compound, space group, system, theory, remark, result
HfO2 (hafnia), Pca21, zirconium dopant on a hafnium site, DD-RSH-CAM, this charge state isn't settled, "distance between Zr and its nearest neighbor O in the +2 charge state 2.00 Å; distance of the Zr atom from the lattice site, charge +2 0.29 Å; distance between Zr and its nearest neighbor O in the 0 charge state 2.03 Å; distance of the Zr atom from the lattice site, charge 0 0.01 Å; distance between Zr and its nearest neighbor O in the -4 charge state 2.08 Å; distance of the Zr atom from the lattice site, charge -4 0.47 Å"
ZnInGaO4 (indium gallium zinc oxide), R3m, "gold dopant on a zinc site, ordered model, charge +1", DFT-HSE06, its small supercell probably lowers the symmetry, on-site IFC of Au (softest axis) 9.1 eV/Å²; intermediate principal value of the onsite force-constant tensor Φii of the gold atom 35.4 eV/Å²; Au self-force constant along the stiffest principal axis 35.9 eV/Å²
H adatom overlayer on Ru(0001), -, 1.02 nm² cell, rev-vdW-DF2, -, "φ (coverage 23.6 nm⁻²) 4.85 eV; q_Bader per adsorbate (average, 23.6 nm⁻²) -0.13 e"
Ir(111) + 1.0 Br nm⁻² (terrace), -, "etch step *IrBr + *Br → IrBr2(g) (the Ir is an adatom, and takes Br from the terrace), 1.02 nm² cell", r²SCAN+rVV10, not checked against measurements; the open-shell product is less sure, ΔE to the separated products 5.01 eV; energy change on desorption of the gaseous product 4.78 eV
Cl-covered Si(001)-2×1, -, "reaction GeH4(g) + Cl* → H* + GeH3Cl(g) (exchange with a surface group; the two bonds swap partners) at a surface Si atom, 2.36 nm² cell", transition-state theory on ωB97M-V//r²SCAN+rVV10 with a CCSD(T) cluster correction, not checked against measurements, "common logarithm of the barrier-crossing frequency per free site, in s⁻¹, from the gas at 1 Torr and 400 °C -9.6; common logarithm of the barrier-crossing frequency per free site, in s⁻¹, from the gas at 1 Torr and 600 °C -6.7; common logarithm of the barrier-crossing frequency per free site, in s⁻¹, from the gas at 1 Torr and 800 °C -4.8; common logarithm of the barrier-crossing frequency per free site, in s⁻¹, from the gas at 1 Torr and 1000 °C -3.4"
Ta on Mo's site beside O on S's site in free-standing monolayer 2H-MoS2, -, -, DFT-HSE06, "the spin is unsure; such sites, shapes and spins missed their lab check", total magnetic moment (spin only) in charge state +1 2 Bohr magnetons
interstitial O in amorphous In-Ga-Zn oxide (In:Ga:Zn = 1:1:2), -, "at a site where it rests at charge 0 as a peroxide ion, with O bonded to Ga at 1.94 Å, Zn at 1.98 Å, Zn at 2.24 Å, and O bonded to Zn at 2.09 Å, Zn at 2.22 Å, Fermi level at the conduction band minimum, against ½O2", HSE06 (relaxed in HSE06), "a learned potential made the glass; not checked against measurements, and a related check on crystals missed; one site in one model", energy required to form the defect in charge state 0 0.85 eV; energy required to form the defect in charge state -1 -0.02 eV; energy required to form the defect in charge state -2 -1.42 eV
a Si dangling bond (backed by three C) near the interface of SiO2 on the polar faces of 4H-SiC, -, "0.8 Å into the 4H-SiC from interface 1, the Si face, (0001), of 4H-SiC against SiO2, total charge 0, reaction: Si• + HCl → Si-Cl + H", RPBE, "one path at one site in one model; the released atom ends up bonded, not free; the reactants have a lower arrangement; not checked against measurements", "Ea,fwd 1.45 eV; reaction energy, ΔE -0.62 eV"